First-principles data

crystal & space group & system & theory & remark & result \\
\hline
tetragonal CsK$_3$S$_2$ & P$\bar{4}$m2, tetragonal & - & r2SCAN & - & lowest optical phonon frequency at Γ (imaginary shown as negative) 57.11 cm⁻¹ \\
monoclinic coronene & P2$_1$/c, monoclinic & at 3 GPa & HSE06+D3(BJ) & - & lowest optical phonon frequency at Γ (imaginary shown as negative) 54.76 cm⁻¹ \\
trigonal Mg$_5$ZnS$_2$Te$_4$ & P3m1, trigonal & - & PBEsol & - & lowest optical phonon frequency at Γ (imaginary shown as negative) 23.15 cm⁻¹; mean high-frequency relative permittivity 5.692; n$_{avg}$ (long-wavelength limit, mean over directions) 2.386 \\
hexagonal LaRu$_3$B$_2$ & P6/mmm, hexagonal & - & PBEsol & - & lowest optical phonon frequency at Γ (imaginary shown as negative) 75.80 cm⁻¹ \\
triclinic C$_{18}$H$_{10}$Cl$_2$O$_2$S$_2$ & P$\bar{1}$, triclinic & -3.6% uniaxial strain along [100] & r2SCAN+D3(BJ) & - & lowest optical phonon frequency at Γ (imaginary shown as negative) 55.96 cm⁻¹ \\
hexagonal Ba$_2$PtIrSb$_2$ & P$\bar{6}$m2, hexagonal & - & LDA & - & lowest optical phonon frequency at Γ (imaginary shown as negative) 48.05 cm⁻¹ \\
monoclinic Y$_4$CuSeS$_2$ & P2/m, monoclinic & - & MACE-MPA-0 (machine-learned potential) & - & lowest optical phonon frequency at Γ (imaginary shown as negative) 80.08 cm⁻¹ \\
monoclinic C$_{12}$H$_6$Se$_6$ & C2/c, monoclinic & at 2 GPa & r2SCAN+D3(BJ) & - & lowest optical phonon frequency at Γ (imaginary shown as negative) 47.90 cm⁻¹ \\
orthorhombic Sr$_2$Mg$_2$SiGe & Pmc2$_1$, orthorhombic & - & MACE-MPA-0 (machine-learned potential) & - & lowest optical phonon frequency at Γ (imaginary shown as negative) 78.41 cm⁻¹ \\
tetrataenite (NiFe) & - & +2.25% uniaxial strain along [110], other dimensions held & CHGNet 0.3.0 (machine-learned potential) & - & lowest optical phonon frequency at Γ (imaginary shown as negative) 126.0 cm⁻¹ \\
trigonal Pt$_2$Mg$_3$ & P$\bar{3}$m1, trigonal & - & HSE12s & - & lowest optical phonon frequency at Γ (imaginary shown as negative) 86.63 cm⁻¹ \\
CuAg2VS3Se & Cm & - & PBEsol & - & lowest optical phonon frequency at Γ (imaginary shown as negative) 48.00 cm⁻¹ \\
hexagonal AuCuIn & P$\bar{6}$m2, hexagonal & - & PET-OMat-S (machine-learned potential) & - & lowest optical phonon frequency at Γ (imaginary shown as negative) -38.64 cm⁻¹ \\
BaAs & P-6m2 & - & PBEsol & - & lowest optical phonon frequency at Γ (imaginary shown as negative) 82.41 cm⁻¹ \\
YBO3 & R-3c & - & PBEsol & - & lowest optical phonon frequency at Γ (imaginary shown as negative) 104.0 cm⁻¹; mean high-frequency relative permittivity 3.440; photon energy at which the absorption coefficient reaches 10 μm⁻¹ 6.105 eV; reflectance at 589 nm 9.755 %; real part of the complex refractive index at 589 nm 1.908; extinction coefficient at 589 nm 0.000 \\
monoclinic La$_4$Zn$_4$InGa$_3$ & Pm, monoclinic & - & PET-OMat-S (machine-learned potential) & - & lowest optical phonon frequency at Γ (imaginary shown as negative) 57.71 cm⁻¹ \\
monoclinic C$_6$H$_8$N$_2$O$_2$ & P2$_1$/c, monoclinic & - & r2SCAN+D3(BJ) & - & lowest optical phonon frequency at Γ (imaginary shown as negative) 47.73 cm⁻¹ \\
tetragonal Mn$_2$Co$_2$Pd$_2$GaAl & P$\bar{4}$m2, tetragonal & - & PBEsol & - & lowest optical phonon frequency at Γ (imaginary shown as negative) 94.99 cm⁻¹ \\
tetragonal SbAsSe & P4/nmm, tetragonal & - & PBEsol & - & lowest optical phonon frequency at Γ (imaginary shown as negative) -115.1 cm⁻¹ \\
orthorhombic Al$_8$P$_5$Bi$_3$ & Amm2, orthorhombic & - & PBEsol & - & lowest optical phonon frequency at Γ (imaginary shown as negative) 21.58 cm⁻¹ \\
C2H7ClN4O5 & P21/c & at 6 GPa & PET-OMat-S+D3(BJ) (machine-learned potential) & - & lowest optical phonon frequency at Γ (imaginary shown as negative) 69.22 cm⁻¹ \\
Au2GeSe3 & Cmc21 & - & PET-MAD-S 1.6 (machine-learned potential) & doubtful: it relaxed to a cell whose proportions differ from the given one's by over 8% & lowest optical phonon frequency at Γ (imaginary shown as negative) 32.14 cm⁻¹ \\
monoclinic CsTaSb$_2$O$_8$ & C2/m, monoclinic & - & PBEsol & - & lowest optical phonon frequency at Γ (imaginary shown as negative) 30.41 cm⁻¹; photon energy at which the absorption coefficient reaches 10 μm⁻¹ 3.457 eV; reflectance at 589 nm 12.49 %; real part of the complex refractive index at 589 nm 2.093; extinction coefficient at 589 nm 0.000; real part of the complex refractive index at 193 nm 1.544 \\
tetragonal Ba$_2$ScTaO$_6$ & P4/mmm, tetragonal & - & MACE-MPA-0 (machine-learned potential) & - & lowest optical phonon frequency at Γ (imaginary shown as negative) -106.8 cm⁻¹ \\